{"compound": "W2MoGeSi5", "space_group": "Cm", "method": "PBEsol", "mean distance from W to its 10 nearest neighbours [Å]": 2.628, "mean distance from Mo to its 10 nearest neighbours [Å]": 2.623}